| Compound | Symmetry | System | Theory | Remark | Formation energy [eV/atom] |
|---|---|---|---|---|---|
| La2NiTe | R-3m | - | GGA-PBEsol | - | -0.82 |
| HfMoPt₄ | Pmmm | - | PET-OMat-S (machine-learned potential) | - | -0.69 |
| TaZnGe2 | P4/mmm | - | HSE | doubtful: it includes the strain energy of another functional's geometry | 0.13 |
| MgZr₃Pt₂PdAl₂ | Amm2 | - | GGA-PBEsol | - | -0.87 |
| TlInBi2S4 | R-3m | 1 + 1 superlattice | AM05 | - | -0.47 |
| Po3Se4S2 | P1 | - | HSE06+D3(BJ) | - | -0.06 |
| SrMo₂Si₂C | P4/mmm | - | PET-OMAD-S (machine-learned potential) | - | -0.33 |
| AgIrS₂ | R3̄m | - | MS-B86bl | - | -0.16 |
| BaMg₆In₂ | P4/mmm | - | r²SCAN | - | -0.22 |
| Zr3Pt4As4 | I-42m | - | r²SCAN | - | -0.94 |
| TiRhCuSn | F4̄3m | - | DFT-LDA | - | -0.48 |
| Ta₃AsP₂ | P6̄m2 | - | DFT-LDA | - | -0.90 |
| AgGaSiSe4 | I-4 | - | GGA-PBEsol | - | -0.42 |
| V₃Mo₂Ru | P4/mmm | - | DFT-LDA | doubtful: it includes the strain energy of another functional's geometry | -0.19 |
| MgZn₄SeTe₄ | R3m | - | r²SCAN | - | -0.69 |
| Ni₂PtAl₃ | Cmmm | - | r²SCAN+rVV10 | - | -0.76 |
| MgIr₂In | Fm3̄m | - | r²SCAN | - | -0.32 |
| TiNbRu | I4mm | - | HSE | - | -0.58 |
| CdSc₂O | R3m | - | RPA@r²SCAN | doubtful: it includes the strain energy of another functional's geometry | -1.59 |
| BaCaGe₂O₆ | Fm3̄m | - | HSE | - | -2.17 |
| Al₃GaN₄ | Amm2 | - | RPA@r²SCAN | - | -1.32 |
| TiCr5Ga2 | P-4m2 | - | MACE-MPA-0 (machine-learned potential) | - | -0.12 |
| Li₂YScI₈ | C2/m | - | r²SCAN+D3(BJ) | - | -1.73 |
| BaCaW₂O₈ | I4̄m2 | - | r²SCAN | - | -2.78 |
| CaMgTe₂ | R3̄m | - | r²SCAN | - | -1.44 |
| In₃BP₃Sb | Amm2 | - | HSE | - | -0.10 |
| Sr2LaNbO6 | R-3 | - | DFT-LDA | doubtful: it includes the strain energy of another functional's geometry | -3.35 |
| CaAgAl₄ | F4̄3m | - | PET-OMAD-S (machine-learned potential) | - | -0.03 |
| Ca3AlAsO3 | P63/mmc | - | GGA-PBEsol | - | -2.26 |
| Mg₃ZnSe₄ | R3̄m | - | GGA-PBEsol | - | -1.04 |
| Pt₆Zn₂N | Fm3̄m | - | r²SCAN+rVV10 | - | 0.02 |
| Mg₂Zn₄Se₄STe | P1 | - | WC | doubtful: it includes the strain energy of another functional's geometry | -0.83 |